Calculated properties

the study of a defect in DD-RSH-CAM (with r²SCAN's lattice and size correction) predicts that interstitial H (H(i)) in chalcopyrite copper gallium telluride has an E_C − E_D (DD-RSH-CAM) of 1.07 eV, a defect acceptor level above the VBM (DD-RSH-CAM) of 0.75 eV, a min(E_T − E_V, E_C − E_T) for the deepest defect level in DD-RSH-CAM of 0.75 eV and a formation energy of interstitial H⁺ with the Fermi level at the valence band maximum (DD-RSH-CAM, H2 gas reference) of 1.44 eV. the study of a defect in DD-RSH-CAM (with r²SCAN's lattice and size correction) gives N on O's site in BaAl2O4 (space group P6322) an E_C − E_D (DD-RSH-CAM) of 4.75 eV, a defect acceptor level above the VBM (DD-RSH-CAM) of 4.55 eV and a min(E_T − E_V, E_C − E_T) for the deepest defect level in DD-RSH-CAM of 3.30 eV. the study of a defect in DD-RSH-CAM (with r²SCAN's lattice and size correction) gives interstitial H in Ag2ZnSiTe4 (space group I-4) an E_C − E_D (DD-RSH-CAM) of 1.09 eV, a defect acceptor level above the VBM (DD-RSH-CAM) of 0.81 eV, a min(E_T − E_V, E_C − E_T) for the deepest defect level in DD-RSH-CAM of 0.81 eV and a formation energy of interstitial H⁺ with the Fermi level at the valence band maximum (DD-RSH-CAM, H2 gas reference) of 0.99 eV. the study of a defect in DD-RSH-CAM (with r²SCAN's lattice and size correction) predicts that interstitial H (H(i)) in Li7MgCd4AlGe3O16 (space group P1) has an E_C − E_D (DD-RSH-CAM) of 0.38 eV, a defect acceptor level above the VBM (DD-RSH-CAM) of 5.10 eV, a min(E_T − E_V, E_C − E_T) for the deepest defect level in DD-RSH-CAM of 0.38 eV and a formation energy of interstitial H⁺ with the Fermi level at the valence band maximum (DD-RSH-CAM, H2 gas reference) of -3.41 eV. the study of a defect in DD-RSH-CAM (with r²SCAN's lattice and size correction) predicts that a N-on-O substitution (NO) in δ-strontium metasilicate has an E_C − E_D (DD-RSH-CAM) of 5.71 eV, a defect acceptor level above the VBM (DD-RSH-CAM) of 4.32 eV and a min(E_T − E_V, E_C − E_T) for the deepest defect level in DD-RSH-CAM of 4.24 eV. the study of a defect in DD-RSH-CAM (in r²SCAN+rVV10's lattice) gives a Te vacancy (VTe) in KGaTe2 (space group I4/mcm) an E_C − E_D (DD-RSH-CAM) of 0.86 eV and a depth of the deepest anion vacancy level from the nearest band edge (DD-RSH-CAM) of 0.86 eV. the study of a defect in DD-RSH-CAM (with r²SCAN+rVV10's lattice and size correction) predicts that Ge on As's site in Al6As4S3 (space group Cmc21) has an E_C − E_D (DD-RSH-CAM) of 3.18 eV, a defect acceptor level above the VBM (DD-RSH-CAM) of 0.81 eV and a min(E_T − E_V, E_C − E_T) for the deepest defect level in DD-RSH-CAM of 0.81 eV. the study of a defect in DD-RSH-CAM (with r²SCAN's lattice and size correction) gives interstitial H (H(i)) in Li2CdGeO4 (space group P2_1) an E_C − E_D (DD-RSH-CAM) of 0.44 eV, a defect acceptor level above the VBM (DD-RSH-CAM) of 5.68 eV, a min(E_T − E_V, E_C − E_T) for the deepest defect level in DD-RSH-CAM of 0.44 eV and a formation energy of interstitial H⁺ with the Fermi level at the valence band maximum (DD-RSH-CAM, H2 gas reference) of -4.03 eV. the study of a defect in DD-RSH-CAM (with r²SCAN+rVV10's lattice and size correction) predicts that a Te vacancy (VTe) in Cd2SiTe4 (space group I-4) has an E_C − E_D (DD-RSH-CAM) of 1.56 eV, a defect acceptor level above the VBM (DD-RSH-CAM) of 1.58 eV and a depth of the deepest anion vacancy level from the nearest band edge (DD-RSH-CAM) of 0.54 eV. the study of a defect in DD-RSH-CAM (with r²SCAN+rVV10's lattice and size correction) gives a N-on-O substitution (NO) in ZrSnO3 (space group P2_1/c) an E_C − E_D (DD-RSH-CAM) of 2.91 eV, a defect acceptor level above the VBM (DD-RSH-CAM) of 0.69 eV and a min(E_T − E_V, E_C − E_T) for the deepest defect level in DD-RSH-CAM of 0.69 eV. the study of a defect in DD-RSH-CAM (with r²SCAN's lattice and size correction) gives interstitial H (H(i)) in ordered ZnTe0.5Se0.5 (space group I-42d) an E_C − E_D (DD-RSH-CAM) of 1.17 eV, a defect acceptor level above the VBM (DD-RSH-CAM) of 1.55 eV, a min(E_T − E_V, E_C − E_T) for the deepest defect level in DD-RSH-CAM of 1.17 eV and a formation energy of interstitial H⁺ with the Fermi level at the valence band maximum (DD-RSH-CAM, H2 gas reference) of 0.84 eV. a hydrogen-like model (on r²SCAN's band mass) gives a N vacancy (VN) in MgZnGaSbN4 (space group Pc) (remark: a hydrogen-like estimate) an E_C − E_D (DD-RSH-CAM) of 0.02 eV and a depth of the deepest anion vacancy level from the nearest band edge (DD-RSH-CAM) of 0.02 eV. a hydrogen-like model (on r²SCAN+rVV10's band mass) predicts that a N vacancy (VN) in MgZn2In4Al3SnSbN12 (space group P1) (remark: a hydrogen-like estimate) has an E_C − E_D (DD-RSH-CAM) of 0.02 eV and a depth of the deepest anion vacancy level from the nearest band edge (DD-RSH-CAM) of 0.02 eV. the study of a defect in DD-RSH-CAM (with r²SCAN's lattice and size correction) predicts that a P-on-S substitution (PS) in Cu2ZrSiS5 (space group C2) has an E_C − E_D (DD-RSH-CAM) of 1.33 eV, a defect acceptor level above the VBM (DD-RSH-CAM) of 1.26 eV and a min(E_T − E_V, E_C − E_T) for the deepest defect level in DD-RSH-CAM of 1.04 eV. the study of a defect in DD-RSH-CAM (with r²SCAN's lattice and size correction) predicts that As vacancy in Na4Mg2SiAs4 (space group I-42m) has an E_C − E_D (DD-RSH-CAM) of 0.62 eV, a defect acceptor level above the VBM (DD-RSH-CAM) of 1.82 eV and a min(E_T − E_V, E_C − E_T) for the deepest defect level in DD-RSH-CAM of 0.62 eV. the study of a defect in DD-RSH-CAM (with r²SCAN+rVV10's lattice and size correction) gives a Li-on-Zn substitution (LiZn) in Zn3Se2S (space group Cc) an E_C − E_D (DD-RSH-CAM) of 3.01 eV, a defect acceptor level above the VBM (DD-RSH-CAM) of 0.38 eV and a min(E_T − E_V, E_C − E_T) for the deepest defect level in DD-RSH-CAM of 0.38 eV.